CdNa2Se4Sn (I-4)
functional: DSH
calculated band gap Eg: 3.05 eV

Tl5P3S3 (Pmm2)
functional: PET-OMat-S (machine-learned potential)
incompressibility: 26 GPa

MoNb2Ta (Cmm2)
functional: HSE06
calculated band gap Eg: 0.00 eV

CuInS4Si (I-4), +0.5% biaxial strain in the (001) plane
functional: PBEsol
atomic volume: 21.2 Å³/atom

GeSiCSn (P3m1), at 15 GPa
functional: r2SCAN
DOS near EF (about ±0.2 eV): 0.023 states/eV per atom

Al3AsSb2 (I-4m2), +3% uniaxial strain along [001]
functional: PBEsol+D3(BJ)
strain energy: 4.325 meV/atom
uniaxial stress (tension positive): 1.830 GPa

AlAsGa2P2 (I-4m2)
functional: optB88-vdW
calculated minimum direct band gap: 1.231 eV

CuGa2SnSr (Imm2), on the lattice of SrAuGa2Sn
functional: MGGAC
DOS near EF (about ±0.2 eV): 0.344 states/eV per atom

CuLiO4Sr2 (P4/mmm), on the lattice of LiSr2AgO4
functional: PBEsol+DMFT
largest screened d-shell local moment in the paramagnetic phase: 0.004 μB
maximum equal-time d-shell moment: 0.803 μB

WMoO6 (R3m), +1% uniaxial strain along [0001]
functional: ωB97X
calculated band gap Eg: 8.79 eV

NaO3 (P21)
functional: AM05
DOS near EF (about ±0.2 eV): 1.183 states/eV per atom

CoFe2Pd (Cmmm)
functional: PBEsol+SOC
calculated band gap Eg: 0.00 eV

Au2InSn (Pm)
functional: LDA
remark: doubtful: it includes the strain energy of another functional's geometry
formation energy from the elements: -0.22 eV atom⁻¹

Mg2SiTe4 (I-42m)
functional: HLE16
remark: doubtful
hole conductivity effective mass (directional harmonic mean): 1.533 mₑ

Cl4CsTlZn (I4mm)
functional: PBEsol
remark: without LO-TO splitting
highest phonon wavenumber at q = 0 (without LO–TO splitting): 247 1/cm

As2Ga4PSb (Amm2)
functional: PBEsol
min. optical phonon freq. at Γ (imag. as negative): 43.74 1/cm
Tr(κL)/3 at 300 K: 19.27 W/m-K
κl,avg (300 K, no isotope scattering): 19.61 W/m-K

AlInSc4 (P-6m2)
functional: PET-MAD-S 1.6 (machine-learned potential)
elastic tensor component C44: 41.33 GPa
polycrystalline Poisson's ratio ν (Hill average): 0.227
polycrystalline longitudinal elastic wave velocity vl: 5.578 km/s
transverse elastic wave velocity in the polycrystal: 3.314 km/s
ΘD (elastic): 388.6 K

vanadium(II) oxide (R-3m)
functional: SOGGA
DOS near EF (about ±0.2 eV): 0.682 states/eV per atom
avg. Fermi velocity vF: 4.710 10⁵ m/s

Zr2CS MAX phase (P63/mmc), +3% biaxial strain in the (10-10) plane
functional: PBEsol
DOS near EF (about ±0.2 eV): 0.204 states/eV per atom
strain energy: 29.94 meV/atom
mean in-plane normal stress in the tension-positive convention: 10.20 GPa

NaLiSn2Br6 (R3)
functional: MS0
atomic volume: 31.6 Å³/atom

As3BIn4P2 (R3m)
functional: r2SCAN
atomic volume: 24.5 Å³/atom

AuC4N3 (Ima2)
functional: r²SCAN+D3(BJ)
remark: doubtful: it relaxed to a cell whose proportions differ from the given one's by over 8%
formation energy from the elements: 0.58 eV atom⁻¹

Cr4NbSc (F-43m)
functional: PBEsol
formation energy from the elements: 0.00 eV atom⁻¹

Cd4STe5Zn2 (P3m1)
functional: PBE0-1/3
calculated minimum direct band gap: 2.208 eV

I6MgRbSb (P312)
functional: vdW-DF-C09
remark: doubtful: it relaxed to a cell whose proportions differ from the given one's by over 8%; without LO-TO splitting
highest phonon wavenumber at q = 0 (without LO–TO splitting): 232 1/cm

Be2Si (Fm-3m)
functional: HSE06
min. optical phonon freq. at Γ (imag. as negative): 376.7 1/cm

Ce3Na2RbS6 (C2/m)
functional: HSE03
atomic volume: 27.2 Å³/atom

As2BeMgP2Sn2 (P1), +1% biaxial strain in the (001) plane
functional: TASK
calculated band gap Eg: 1.46 eV

HfO8Si2Ti (I-4m2)
functional: r2SCAN
incompressibility: 240 GPa

BaMg3Te4 (Pm-3m)
functional: PET-OMAD-S (machine-learned potential)
remark: doubtful: the cell and its end members may not have kept one structure
ΔE_mix vs. Fm-3m BaTe and Fm-3m MgTe: 213.0 meV/atom

In6Ir (P4/mmm), -3% biaxial strain in the (001) plane
functional: HSE06
atomic volume: 23.4 Å³/atom

CTi2 (P-3m1)
functional: r2SCAN
DOS near EF (about ±0.2 eV): 0.708 states/eV per atom
avg. Fermi velocity vF: 2.705 10⁵ m/s